Computed values

We ran GGA-PBEsol on AgMo in Cmmm, #65 (+2% strain applied along the [001] axis) and found that its density of electronic states g(E) within roughly 0.2 eV on either side of the Fermi level is 0.735 states/eV per atom.
When BiSbZr6 in P-6m2, #187 is calculated with rSCAN, the density of electronic states g(E) within roughly 0.2 eV on either side of the Fermi level is 1.141 states/eV per atom.
When L21 CuRh2Sn ((001) biaxial strain, ε = +1.2%) is calculated with WC, the density of electronic states g(E) within roughly 0.2 eV on either side of the Fermi level is 0.400 states/eV per atom and the ⟨v_F⟩ is 5.047 10⁵ m/s.
When Al3Lu2Zr3 in Amm2, #38 is calculated with GGA-PBE, the density of electronic states g(E) within roughly 0.2 eV on either side of the Fermi level is 0.816 states/eV per atom.
We ran vdW-DF-cx on WMoGe2Si2 in P4mm (+1% uniaxial strain along [110]) and found that its density of electronic states g(E) within roughly 0.2 eV on either side of the Fermi level is 0.154 states/eV per atom.
When ScTaTi4 in F-43m is calculated with GGA-PBEsol, the density of electronic states g(E) within roughly 0.2 eV on either side of the Fermi level is 1.676 states/eV per atom, the spin polarization near the Fermi level is -0.19 % and the maximum site-projected spin moment is 0.835 Bohr magnetons.
When SiSn3 in R3m, #160 is calculated with GGA-PBEsol, the density of electronic states g(E) within roughly 0.2 eV on either side of the Fermi level is 0.072 states/eV per atom.
When CsCl-type HgLi is calculated with r²SCAN, the density of electronic states g(E) within roughly 0.2 eV on either side of the Fermi level is 0.293 states/eV per atom and the ⟨v_F⟩ is 12.22 10⁵ m/s.
We ran GGA-PBEsol on CaCuS2 in P4/mmm, #123 (remark: doubtful) and found that its density of electronic states g(E) within roughly 0.2 eV on either side of the Fermi level is 0.253 states/eV per atom and its ⟨v_F⟩ is 7.131 10⁵ m/s.
When O4TiV in Cmmm, #65 ((100) biaxial strain, ε = +1.6%) is calculated with GGA-PBEsol, the density of electronic states g(E) within roughly 0.2 eV on either side of the Fermi level is 0.495 states/eV per atom, the spin polarization near the Fermi level is 98.89 %, the maximum site-projected spin moment is 0.749 Bohr magnetons, the strain energy per atom is 9.092 meV/atom and the average in-plane stress (σ_xx + σ_yy)/2 (tensile > 0) is 8.860 GPa.
We ran SCAN on rock-salt VC in Fm-3m (-2% biaxial strain in the (001) plane) and found that its density of electronic states g(E) within roughly 0.2 eV on either side of the Fermi level is 0.514 states/eV per atom, its ⟨v_F⟩ is 5.086 10⁵ m/s, its strain energy per atom is 18.77 meV/atom and its average in-plane stress (σ_xx + σ_yy)/2 (tensile > 0) is -16.48 GPa.
We ran GGA-PBEsol on Ag2CuSn in Pmn2_1, #31 ([001]–[100] shear strain: +4.5%) and found that its density of electronic states g(E) within roughly 0.2 eV on either side of the Fermi level is 0.260 states/eV per atom, its strain energy per atom is 3.807 meV/atom and its shear stress σ_s is 1.649 GPa.
We ran rev-vdW-DF2 on C3Ge2Si4Sn in R3m, #160 and found that its density of electronic states g(E) within roughly 0.2 eV on either side of the Fermi level is 0.224 states/eV per atom.
We ran r²SCAN on fcc Fe in Fm-3m (remark: not the ground state) and found that its density of electronic states g(E) within roughly 0.2 eV on either side of the Fermi level is 0.794 states/eV per atom, its ⟨v_F⟩ is 4.516 10⁵ m/s, its spin polarization near the Fermi level is -66.72 % and its maximum site-projected spin moment is 2.938 Bohr magnetons. Experiment gives it an ordered moment of 0.7 μB (γ, for Fe, neutron diffraction).
When TaW4C5 in P-6m2 (+4.5% biaxial strain in the (0001) plane) is calculated with LAK, the density of electronic states g(E) within roughly 0.2 eV on either side of the Fermi level is 0.261 states/eV per atom.
We ran LDA+SOC on Ba2ISb in P4/mmm, #123 ((001) biaxial strain, ε = +2.4%) (remark: doubtful) and found that its density of electronic states g(E) within roughly 0.2 eV on either side of the Fermi level is 0.162 states/eV per atom.
When NbO6Zr2 in I4/mmm, #139 (+3.6% biaxial (110) strain at constant perpendicular cell length) is calculated with GGA-PBE, the density of electronic states g(E) within roughly 0.2 eV on either side of the Fermi level is 0.607 states/eV per atom, the strain energy per atom is 48.68 meV/atom and the average in-plane stress (σ_xx + σ_yy)/2 (tensile > 0) is 18.75 GPa.
We ran GGA-PBE on Heusler AuCuZn2 (-1% strain applied along the [111] axis) and found that its density of electronic states g(E) within roughly 0.2 eV on either side of the Fermi level is 0.244 states/eV per atom and its ⟨v_F⟩ is 13.65 10⁵ m/s.
When LuO6TeTi in P312, #149 is calculated with GGA-PBE, the density of electronic states g(E) within roughly 0.2 eV on either side of the Fermi level is 0.488 states/eV per atom.
We ran revPBE on Co4NbTi in F-43m, #216 (+3% biaxial (110) strain at constant perpendicular cell length) and found that its density of electronic states g(E) within roughly 0.2 eV on either side of the Fermi level is 1.631 states/eV per atom.
We ran GGA-PBE on Co4NbW in F-43m, #216 and found that its density of electronic states g(E) within roughly 0.2 eV on either side of the Fermi level is 1.671 states/eV per atom, its spin polarization near the Fermi level is -8.06 % and its maximum site-projected spin moment is 0.202 Bohr magnetons.
We ran GGA-PBE on NTi (with the lattice vectors of ZrN) and found that its density of electronic states g(E) within roughly 0.2 eV on either side of the Fermi level is 0.603 states/eV per atom and its ⟨v_F⟩ is 5.335 10⁵ m/s.
We ran GGA-PBEsol on CMoNbSi in Pmm2, #25 and found that its density of electronic states g(E) within roughly 0.2 eV on either side of the Fermi level is 0.470 states/eV per atom and its ⟨v_F⟩ is 3.923 10⁵ m/s.
We ran LDA on MnSbTe3 in C2/m, #12 (remark: doubtful) and found that its density of electronic states g(E) within roughly 0.2 eV on either side of the Fermi level is 0.365 states/eV per atom.